First-principles data

## Pbcn-phase Hf₀.₂₅Zr₀.₇₅O₂ with Ti substituting 3.12% of the cations, stress-free, Zr₂₄Hf₇TiO₆₄ SQS supercell, one configuration
r2SCAN+rVV10 results
average Bader charge per Ti atom: 2.38 e
average Bader charge per Zr atom: 2.70 e
average Bader charge per Hf atom: 2.74 e
average Bader charge per O atom: -1.35 e